HSE06 run on Ni2N [Pbcn] (remark: without LO-TO splitting) finished: highest phonon wavenumber at q = 0 (without LO–TO splitting) = 572 cm^-1
r²SCAN run on La6UO12 [R-3], +0.5% biaxial strain in the (0001) plane (remark: without LO-TO splitting) finished: highest phonon wavenumber at q = 0 (without LO–TO splitting) = 689 cm^-1